GGA-PBEsol gives Pb3GeSn8S8Te2Se2 in Cm an electron effective mass of 0.55 m₀.
HSEsol+SOC gives ZrHf2S3Se3 in P31m, no. 157 an electron effective mass of 0.55 m₀.
GGA-PBEsol predicts that Be4SeO7 in R3 has an electron effective mass of 1.94 m₀.
r²SCAN gives MgKRbH4 in I4mm, no. 107 an electron effective mass of 0.47 m₀.
r2SCAN-L gives an ultrathin sheet of SnMgSi2O6 in R3, no. 146 (2 layers thick) (remark: doubtful) an electron effective mass of 1.20 m₀.
HSE predicts that MoKCs2Cl6 in Fm-3m, no. 225 (remark: doubtful) has an electron effective mass of 1.87 m₀.
DFT-LDA gives an ultrathin sheet of Y2CI2 in R-3m, no. 166 (2 layers thick) an electron effective mass of 0.28 m₀.
HSE predicts that magnesium cyanamide in I-42d, no. 122 has an electron effective mass of 0.72 m₀.
r2SCAN+rVV10 gives CdPb3S2Se2 in R-3m, no. 166 an electron effective mass of 0.25 m₀.
HSE06+D3 gives Sn3ZrS7Se in Pm, no. 6 an electron effective mass of 0.50 m₀.
r²SCAN gives ordered Al0.5In0.5GaO3 in P31, no. 144 an electron effective mass of 0.36 m₀.
vdW-DF3-opt2 predicts that ordered TiRhAs0.75P0.25 in P-43m, no. 215 has an electron effective mass of 0.62 m₀.
DFT-LDA gives ordered ZnAs1.25P0.75 in P1, no. 1 an electron effective mass of 0.52 m₀.
r2SCAN+D4 gives AlSiS3 in P-31m an electron effective mass of 0.44 m₀.
r²SCAN predicts that ordered ZnSn0.5Si0.5N2 in Pmn21, no. 31 has an electron effective mass of 0.22 m₀.
r²SCAN predicts that SnZn3Si2O9 in C2, no. 5 has an electron effective mass of 0.44 m₀.